CuInSe2 (C2) by HISS+SOC => calculated bandgap 1.15 eV; vs measured: CuInSe2 (chalcopyrite, I-42d): band gap = 1.0 eV (298 K)
Cu2SnS3, slab cut parallel to the (010) plane, about 11 Å thick (on the ordered crystal's own axes), with Te for the outermost S by HSE06 hybrid DFT (remark: doubtful) => calculated bandgap 0.35 eV
HfTi2O (Cmmm) by HSE06 hybrid DFT => calculated bandgap 0.00 eV
hexagonal Mg5Bi (#189), (10-10) slab, 14.4 Å film by HSE06 hybrid DFT => calculated bandgap 0.00 eV
tetragonal BaPdGe3 (#107), (100) slab, 6.8 Å film by optB88-vdW => calculated bandgap 0.00 eV
tetragonal Li2PtF6 (#136), (100) slab, 7.0 Å film by HSE06 hybrid DFT => calculated bandgap 0.36 eV
monoclinic ordered InGaS1.5Se1.5 (#5), (100) slab, 9.5 Å film by HSE06 hybrid DFT => calculated bandgap 1.51 eV
trigonal TaTi2O6 (#162), (11-20) slab, 5.0 Å film by HSE06 hybrid DFT => calculated bandgap 1.22 eV
CdTe (Pmmn), (100) surface, 11.5 Å film by HSE06 hybrid DFT => calculated bandgap 2.12 eV; vs measured: bulk CdTe (cubic, F-43m): band gap = 1.44 eV (direct)
orthorhombic C2N2H5Cl (#36) by HSE06+D3 => calculated bandgap 6.62 eV
tetragonal TiSiSb (#129), (100) slab, 5.4 Å film by PBEsol+DMFT => calculated bandgap 0.00 eV
MgZnC2N4 (P2/m) by evGW0@r2SCAN => calculated bandgap 4.41 eV
rhombohedral InSbTe2 (#160) by sX-LDA => calculated bandgap 0.00 eV
trigonal TaTi2C3 (#164) by HSEsol => calculated bandgap 0.00 eV
Nb2Mo3 (R-3m), (11-20) surface, 9.0 Å film by HSEsol => calculated bandgap 0.00 eV
orthorhombic WTi3O8 (#71) by HSE12s => calculated bandgap 0.00 eV
tetragonal Sn3Ge2Si (#119) by HSE06 hybrid DFT => calculated bandgap 0.32 eV
monoclinic PdAu2Sn4 (#12), (110) slab, 7.8 Å film by HSE06 hybrid DFT => calculated bandgap 0.00 eV
rhombohedral Pd2Te3 (#167), (10-11) slab, 11.5 Å film by HSE06 hybrid DFT => calculated bandgap 0.00 eV
Ca3InGa, slab cut parallel to the (001) plane, about 8 Å thick ({110} on the underlying tetragonal axes), with Li for the outermost Ca by HISS => calculated bandgap 0.00 eV
orthorhombic MgSn2O3 (#59), two-dimensional (2D) nanosheet, 1 layer by HSE06+D3 => calculated bandgap 3.41 eV
rhombohedral RuNi2Cu2 (#166), (0001) slab, 10.2 Å film by DFT-LDA => calculated bandgap 0.00 eV
monoclinic V2PdAg (#12) by optB86b-vdW => calculated bandgap 0.00 eV
monoclinic EuGa (#12), (001) slab, 10.5 Å film by DFT (PBEsol) => calculated bandgap 0.00 eV